{"formula": "Sr5Al5Ge", "sg": "P-6m2, hexagonal", "xc": "r²SCAN", "remark": "metallic, and in good metals electrons carry most of the heat", "bulk-to-shear modulus ratio": 1.68, "vl [km s⁻¹]": 4.49, "transverse sound velocity [km s⁻¹]": 2.58, "mean sound velocity vm [km s⁻¹]": 2.87, "T_Debye [K]": 281, "theoretical minimum κL [W/mK]": 0.58}
{"formula": "Sr4Ir2In3", "sg": "C2/m, monoclinic", "xc": "r²SCAN", "remark": "metallic, and in good metals electrons carry most of the heat", "bulk-to-shear modulus ratio": 1.90, "vl [km s⁻¹]": 3.15, "transverse sound velocity [km s⁻¹]": 1.75, "mean sound velocity vm [km s⁻¹]": 1.95, "T_Debye [K]": 188, "theoretical minimum κL [W/mK]": 0.39}
{"formula": "ScMgIn", "sg": "P6_3/mmc, hexagonal", "xc": "r²SCAN", "remark": "metallic, and in good metals electrons carry most of the heat", "bulk-to-shear modulus ratio": 1.42, "vl [km s⁻¹]": 5.15, "transverse sound velocity [km s⁻¹]": 3.11, "mean sound velocity vm [km s⁻¹]": 3.44, "T_Debye [K]": 364, "theoretical minimum κL [W/mK]": 0.80}
{"formula": "Co6AgP4", "sg": "P-6m2, hexagonal", "xc": "r²SCAN", "remark": "metallic, and in good metals electrons carry most of the heat", "bulk-to-shear modulus ratio": 2.13, "vl [km s⁻¹]": 6.73, "transverse sound velocity [km s⁻¹]": 3.61, "mean sound velocity vm [km s⁻¹]": 4.03, "T_Debye [K]": 537, "theoretical minimum κL [W/mK]": 1.5}
{"formula": "Rb2Na4P6O18·6H2O", "sg": "P-1, triclinic", "xc": "r²SCAN", "bulk-to-shear modulus ratio": 1.94, "vl [km s⁻¹]": 4.26, "transverse sound velocity [km s⁻¹]": 2.35, "mean sound velocity vm [km s⁻¹]": 2.62, "T_Debye [K]": 343, "theoretical minimum κL [W/mK]": 0.96}
{"formula": "Y4SbAs3", "sg": "Cmmm, orthorhombic", "xc": "r2SCAN+rVV10", "remark": "metallic, and in good metals electrons carry most of the heat", "bulk-to-shear modulus ratio": 1.48, "vl [km s⁻¹]": 5.12, "transverse sound velocity [km s⁻¹]": 3.05, "mean sound velocity vm [km s⁻¹]": 3.38, "T_Debye [K]": 341, "theoretical minimum κL [W/mK]": 0.72}
{"formula": "ScNi6Si4", "sg": "P-6m2, hexagonal", "xc": "r²SCAN", "remark": "metallic, and in good metals electrons carry most of the heat", "bulk-to-shear modulus ratio": 2.45, "vl [km s⁻¹]": 6.82, "transverse sound velocity [km s⁻¹]": 3.50, "mean sound velocity vm [km s⁻¹]": 3.92, "T_Debye [K]": 510, "theoretical minimum κL [W/mK]": 1.5}
{"formula": "PdInGa", "sg": "Pnma, orthorhombic", "xc": "r²SCAN", "remark": "metallic, and in good metals electrons carry most of the heat", "bulk-to-shear modulus ratio": 3.60, "vl [km s⁻¹]": 3.97, "transverse sound velocity [km s⁻¹]": 1.79, "mean sound velocity vm [km s⁻¹]": 2.02, "T_Debye [K]": 230, "theoretical minimum κL [W/mK]": 0.62}
{"formula": "Mg2Ir3Al9", "sg": "Cmcm", "xc": "r²SCAN", "remark": "metallic, and in good metals electrons carry most of the heat", "bulk-to-shear modulus ratio": 4.71, "vl [km s⁻¹]": 5.03, "transverse sound velocity [km s⁻¹]": 2.05, "mean sound velocity vm [km s⁻¹]": 2.32, "T_Debye [K]": 274, "theoretical minimum κL [W/mK]": 0.80}
{"formula": "Sc2CuSn6", "sg": "Cmmm, orthorhombic", "xc": "r²SCAN", "remark": "metallic, and in good metals electrons carry most of the heat", "bulk-to-shear modulus ratio": 1.88, "vl [km s⁻¹]": 4.15, "transverse sound velocity [km s⁻¹]": 2.31, "mean sound velocity vm [km s⁻¹]": 2.57, "T_Debye [K]": 270, "theoretical minimum κL [W/mK]": 0.60}
{"formula": "Zr2CoP", "sg": "Amm2, orthorhombic", "xc": "r²SCAN", "remark": "metallic, and in good metals electrons carry most of the heat", "bulk-to-shear modulus ratio": 1.74, "vl [km s⁻¹]": 6.24, "transverse sound velocity [km s⁻¹]": 3.56, "mean sound velocity vm [km s⁻¹]": 3.96, "T_Debye [K]": 460, "theoretical minimum κL [W/mK]": 1.1}
{"formula": "ScNiB4", "sg": "Pbam, orthorhombic", "xc": "r²SCAN", "remark": "metallic, and in good metals electrons carry most of the heat", "bulk-to-shear modulus ratio": 1.42, "vl [km s⁻¹]": 9.58, "transverse sound velocity [km s⁻¹]": 5.77, "mean sound velocity vm [km s⁻¹]": 6.38, "T_Debye [K]": 923, "theoretical minimum κL [W/mK]": 2.8}